First-principles data

crystal	case	method	remark	result
bare Ge(100), with buckled dimers (p(2×2))	reaction SiCl4 → SiCl3* + Cl*, 1.28 nm² cell, gas at 10 Pa	transition-state theory on HSE06-D3(BJ)//r2SCAN+rVV10	r2SCAN+rVV10 missed its lab check on sticking probabilities; a lower path may exist; with estimated vibrations	kB T² d ln k/dT for the reaction from the adsorbed state at 250 °C 0.52 eV; decadic logarithm of the rate coefficient in s⁻¹ for reaction out of the adsorbed state at 250 °C 8.0; log10 of the rate constant of the reverse reaction in s⁻¹ at 250 °C -4.6; log10 of the site-normalized forward reaction rate in s⁻¹ at 250 °C, treating the reaction as irreversible 1.7
hydrogen-terminated GaN(0001) surface	reaction H* + H* → H2(g) (recombinative desorption) at two neighbouring top atoms (B-H and Ga-H), H-covered to 0.75 monolayer, 1.05 nm² periodic surface cell	RPBE//r2SCAN+rVV10	not checked against measurements	reaction energy ΔEr to the isolated products 1.23 eV; pre-desorption reaction energy (to adsorbed products) 1.29 eV; desorption energy of the volatile product -0.06 eV
gas-phase ion-pair formation e⁻ + ScCl2(SMe) → ScCl(SMe)⁺ + Cl⁻ + e⁻	-	CCSD(T)//ωB97X-D3(BJ)	not checked against measurements	reaction threshold energy from thermochemistry at 0 K 8.32 eV
a-InGaZnO4	O atom (bonded to 1 In, 1 Ga and 1 Zn; 3.70 Å from the defect) at an O vacancy holding one H (charge +1; as H on metal; the missing O was bonded to 2 In and 1 Zn; nearest metals In at 2.1 Å, In at 2.1 Å, Zn at 2.3 Å, Ga at 2.9 Å and Zn at 3.1 Å)	DFT-r2SCAN	such values missed their lab check; a learned potential made the glass; the structure isn't a minimum in HSE06	¹⁷O quadrupolar coupling constant C_Q 4.26 MHz; EFG asymmetry parameter η 0.51